We ran DFT-PBEsol on an Cu_4 cluster adsorbed on the α-cristobalite SiO2(101) surface at a coverage of 4.9 single silanols/nm² (most stable cluster geometry obtained, surface reaction not included) (remark: the same calculation in r2SCAN+rVV10 missed its lab check; may include a change of the surface itself; the flat form isn't level) and found that its detachment energy of one atom to an isolated adatom is 2.24 eV.

When a 4-atom Mo cluster on bare Si(100), with buckled dimers (p(2×2)) (lowest form found, unreacted with the surface) is calculated with r2SCAN+rVV10 (remark: this method missed its lab check; an atom lies within the surface; may include a change of the surface itself; a much lower form may have been missed; rests on an intact structure that is metastable against reacting with the surface), the detachment energy of one atom to an isolated adatom is 1.29 eV.

We ran DFT-PBEsol on a 4-atom Sn cluster on bare Ti-terminated TiN(111) (most stable cluster geometry obtained, surface reaction not included) (remark: the same calculation in r2SCAN+rVV10 missed its lab check; includes a change of the slab's own moment; the program warned about an electronic state; the slab's magnetism may be an artefact) and found that its detachment energy of one atom to an isolated adatom is 0.32 eV and its average binding energy per atom of the supported cluster, free-atom reference (positive = bound) is 4.86 eV.